r2SCAN+rVV10 predicts that Y/P co-doped tetragonal Hf₀.₅Zr₀.₅O₂ (P42/nmc) with 9.38% Y and 9.38% P on the cation sites (fully relaxed, single Hf₁₃Zr₁₃Y₃P₃O₆₄ SQS) (remark: this method missed its lab check; a more distorted form of the stress-free monoclinic phase is lower; the tetragonal cell is distorted, and is tetragonal only on average) has an energy relative to the m-phase of -144.4 meV per formula unit. r2SCAN+rVV10 gives tetragonal (P42/nmc) HfO2 with Si on 12.5% of the cation sites, with the dopants filling adjacent cation planes in turn, normal to the polar phase's b axis (stress-free, Hf28Si4O64 cell) (remark: this method missed its lab check; the monoclinic phase is strongly distorted) an energy relative to the m-phase of -10.1 meV per formula unit. GGA-PBEsol gives ZrO₂ in the tetragonal P42/nmc phase with 18.8% germanium substitution on the cation sublattice (fully relaxed, single Zr₂₆Ge₆O₆₄ SQS) (remark: the same calculation in r2SCAN+rVV10 missed its lab check; the monoclinic phase is strongly distorted) an energy relative to the m-phase of -4.9 meV per formula unit. HSE06 on r2SCAN+rVV10 geometries predicts that ZrO₂ in the antipolar Pbca structure with a cation-site Sn doping level of 37.5% (fully relaxed, single Zr₂₀Sn₁₂O₆₄ SQS) (remark: not checked against measurements; the monoclinic phase is strongly distorted) has an energy relative to the m-phase of 105.3 meV per formula unit. r²SCAN gives Hf₀.₅Zr₀.₅O₂ in the tetragonal P42/nmc phase with 18.8% silicon substitution on the cation sublattice (fully relaxed, single Hf₁₃Zr₁₃Si₆O₆₄ SQS) (remark: the same calculation in r2SCAN+rVV10 missed its lab check; the monoclinic phase is strongly distorted; the tetragonal cell is distorted, and is tetragonal only on average) an energy relative to the m-phase of -32.0 meV per formula unit. GGA-PBEsol gives HfO₂ in the antipolar Pbca structure with a cation-site Si doping level of 18.8% (fully relaxed, single Hf₂₆Si₆O₆₄ SQS) (remark: not checked against measurements; the monoclinic phase is strongly distorted) an energy relative to the m-phase of 103.9 meV per formula unit. r2SCAN+rVV10 predicts that tetragonal (P42/nmc) ZrO2 with Ga on 12.5% of the cation sites and Nb on 12.5% of the cation sites (stress-free, one quasi-random Zr24Ga4Nb4O64 cell) (remark: this method missed its lab check; the tetragonal cell is distorted, and is tetragonal only on average) has an energy relative to the m-phase of 11.8 meV per formula unit. HSE06 on r2SCAN+rVV10 geometries gives tetragonal (P42/nmc) ZrO2 with Ti on 37.5% of the cation sites (stress-free, one quasi-random Zr20Ti12O64 cell) (remark: the same calculation in r2SCAN+rVV10 missed its lab check; the tetragonal cell is distorted, and is tetragonal only on average) an energy relative to the m-phase of 37.4 meV per formula unit. LDA gives HfO₂ in the antipolar Pbca structure with a cation-site Ti doping level of 37.5% (fully relaxed, single Hf₂₀Ti₁₂O₆₄ SQS) (remark: not checked against measurements) an energy relative to the m-phase of 67.9 meV per formula unit. r2SCAN+rVV10 predicts that Hf₀.₅Zr₀.₅O₂ in the tetragonal P42/nmc phase with 37.5% tin substitution on the cation sublattice (fully relaxed, single Sn₁₂Hf₁₀Zr₁₀O₆₄ SQS) (remark: this method missed its lab check; the monoclinic phase is strongly distorted) has an energy relative to the m-phase of 54.9 meV per formula unit. LDA gives ZrO₂ in the antipolar Pbca structure with a cation-site Si doping level of 12.5% (fully relaxed, single Zr₂₈Si₄O₆₄ SQS) (remark: not checked against measurements; the monoclinic phase is strongly distorted; a more distorted form of the stress-free monoclinic phase is lower) an energy relative to the m-phase of 65.6 meV per formula unit. r²SCAN gives ZrO₂ in the tetragonal P42/nmc phase with 12.5% germanium substitution on the cation sublattice (fully relaxed, single Zr₂₈Ge₄O₆₄ SQS) (remark: the same calculation in r2SCAN+rVV10 missed its lab check; the monoclinic phase is strongly distorted; the tetragonal cell is distorted, and is tetragonal only on average) an energy relative to the m-phase of 1.3 meV per formula unit. GGA-PBEsol predicts that ZrO₂ in the tetragonal P42/nmc phase with 18.8% silicon substitution on the cation sublattice (fully relaxed, single Zr₂₆Si₆O₆₄ SQS) (remark: the same calculation in r2SCAN+rVV10 missed its lab check; the monoclinic phase is strongly distorted; a more distorted form of the stress-free monoclinic phase is lower; the tetragonal cell is distorted, and is tetragonal only on average) has an energy relative to the m-phase of -38.0 meV per formula unit. GGA-PBEsol predicts that Hf₀.₅Zr₀.₅O₂ + 9.38 at.% Al + 9.38 at.% P (cation basis), orthorhombic Pbca, antipolar (fully relaxed, single Hf₁₃Zr₁₃Al₃P₃O₆₄ SQS) (remark: not checked against measurements) has an energy relative to the m-phase of 151.1 meV per formula unit. r²SCAN gives antipolar orthorhombic (Pbca) ZrO2 with Si on 12.5% of the cation sites, with the dopants filling adjacent cation planes in turn, normal to the polar phase's c axis (fully relaxed Zr₂₈Si₄O₆₄ supercell) (remark: not checked against measurements; the monoclinic phase is strongly distorted) an energy relative to the m-phase of 81.6 meV per formula unit. HSE06 on r2SCAN+rVV10 geometries gives HfO₂ in the tetragonal P42/nmc phase with 18.8% germanium substitution on the cation sublattice (fully relaxed, single Hf₂₆Ge₆O₆₄ SQS) (remark: the same calculation in r2SCAN+rVV10 missed its lab check; the monoclinic phase is strongly distorted; the tetragonal cell is distorted, and is tetragonal only on average) an energy relative to the m-phase of 28.1 meV per formula unit. r2SCAN+rVV10 predicts that HfO₂ in the tetragonal P42/nmc phase with 37.5% tin substitution on the cation sublattice (fully relaxed, single Hf₂₀Sn₁₂O₆₄ SQS) (remark: this method missed its lab check; the monoclinic phase is strongly distorted; the tetragonal cell is distorted, and is tetragonal only on average) has an energy relative to the m-phase of 69.3 meV per formula unit. HSE06 on r2SCAN+rVV10 geometries gives antipolar orthorhombic (Pbca) ZrO2 with La on 12.5% of the cation sites and compensating vacancies on 3.12% of the O sites, with the dopants filling adjacent cation planes in turn, normal to the polar phase's c axis (fully relaxed Zr₂₈La₄O₆₂ supercell) (remark: not checked against measurements; the antipolar phase is strongly distorted) an energy relative to the m-phase of -12.8 meV per formula unit. GGA-PBEsol predicts that the antipolar Pbca phase of ZrO₂ with Li substituted on 6.25% of the cation sites and 4.69% of the O sites vacant for charge compensation (fully relaxed, single Zr₃₀Li₂O₆₁ SQS) (remark: not checked against measurements) has an energy relative to the m-phase of 43.8 meV per formula unit. r²SCAN predicts that HfO₂ in the antipolar Pbca structure with a cation-site Si doping level of 12.5% (fully relaxed, single Hf₂₈Si₄O₆₄ SQS) (remark: not checked against measurements; the monoclinic phase is strongly distorted) has an energy relative to the m-phase of 135.8 meV per formula unit. r2SCAN+rVV10 gives Hf₀.₅Zr₀.₅O₂ in the tetragonal P42/nmc phase with 25% germanium substitution on the cation sublattice (fully relaxed, single Hf₁₂Zr₁₂Ge₈O₆₄ SQS) (remark: this method missed its lab check; the monoclinic phase is strongly distorted; the tetragonal cell is distorted, and is tetragonal only on average) an energy relative to the m-phase of -7.7 meV per formula unit. HSE06 on r2SCAN+rVV10 geometries predicts that La-doped, O-deficient tetragonal ZrO₂ (P42/nmc) with La on 18.8% of cation sites and compensating vacancies on 4.69% of O sites (fully relaxed, single Zr₂₆La₆O₆₁ SQS) (remark: the same calculation in r2SCAN+rVV10 missed its lab check; the tetragonal cell is distorted, and is tetragonal only on average; nearer to cubic than to tetragonal) has an energy relative to the m-phase of -77.0 meV per formula unit.